NiV2O6 in C2/m, at 600 K | r2SCAN+U | v_median of heat carriers along the axis of largest κ 3.2 km s⁻¹ | median lifetime of phonons carrying heat along the best-conducting direction 0.49 ps
SrRuOsO6 in P312, at 300 K | DFT (r2SCAN) | median group velocity vg of the heat carriers in the most thermally resistive direction 1.5 km s⁻¹ | median relaxation time of heat-carrying phonons along the lowest-κ direction 13 ps
La2Cl5 in P2_1/m, at 600 K | r2SCAN+rVV10 | median group velocity vg of the heat carriers in the most thermally resistive direction 1.2 km s⁻¹ | median relaxation time of heat-carrying phonons along the lowest-κ direction 7.8 ps
Cs2MnF5 in P4/mmm, at 300 K | r2SCAN+U | median group velocity vg of the heat carriers in the most thermally resistive direction 1.2 km s⁻¹ | median relaxation time of heat-carrying phonons along the lowest-κ direction 5.7 ps
Cs3Mg2Cl7 in I4/mmm, at 300 K | r2SCAN+rVV10 | median group velocity vg of the heat carriers in the most thermally resistive direction 1.1 km s⁻¹ | median relaxation time of heat-carrying phonons along the lowest-κ direction 19 ps
beta-V2O5 in P21/m, at 300 K | r2SCAN+rVV10 | median group velocity vg of the heat carriers in the most thermally resistive direction 2.1 km s⁻¹ | median relaxation time of heat-carrying phonons along the lowest-κ direction 25 ps
2H-chromium diselenide, at 600 K | r2SCAN+rVV10 | v_median of heat carriers along the axis of largest κ 2.3 km s⁻¹ | median lifetime of phonons carrying heat along the best-conducting direction 15 ps
Cu2MgO4 in I41/amd, at 600 K | DFT (r2SCAN) | median group velocity vg of the heat carriers in the most thermally resistive direction 2.0 km s⁻¹ | median relaxation time of heat-carrying phonons along the lowest-κ direction 12 ps
Ge2SeS in P21/m, at 600 K | r2SCAN+rVV10 | median group velocity vg of the heat carriers in the most thermally resistive direction 1.3 km s⁻¹ | median relaxation time of heat-carrying phonons along the lowest-κ direction 16 ps
YbB2O4 in Pbcn, at 300 K | DFT (r2SCAN) | median group velocity vg of the heat carriers in the most thermally resistive direction 1.6 km s⁻¹ | median relaxation time of heat-carrying phonons along the lowest-κ direction 11 ps
CdAl4As4S in R3m, at 300 K | DFT (r2SCAN) | median group velocity vg of the heat carriers in the most thermally resistive direction 2.3 km s⁻¹ | median relaxation time of heat-carrying phonons along the lowest-κ direction 130 ps
Sr4MgFe2O6S2 in P-4m2, at 300 K | DFT (r2SCAN) | v_median of heat carriers along the axis of largest κ 2.2 km s⁻¹ | median lifetime of phonons carrying heat along the best-conducting direction 6.8 ps
YSc3S6 in P2_1/m, at 600 K | DFT (r2SCAN) | v_median of heat carriers along the axis of largest κ 2.2 km s⁻¹ | median lifetime of phonons carrying heat along the best-conducting direction 1.8 ps
GeSe in R-3m, at 300 K | r2SCAN+rVV10 | v_median of heat carriers along the axis of largest κ 1.7 km s⁻¹ | median lifetime of phonons carrying heat along the best-conducting direction 14 ps
lanthanum(III) iodide in Cmcm, at 300 K | r2SCAN+rVV10 | v_median of heat carriers along the axis of largest κ 1.2 km s⁻¹ | median lifetime of phonons carrying heat along the best-conducting direction 9.5 ps
CuPt3O8 in R-3m, at 300 K | r2SCAN+rVV10 | median group velocity vg of the heat carriers in the most thermally resistive direction 1.2 km s⁻¹ | median relaxation time of heat-carrying phonons along the lowest-κ direction 61 ps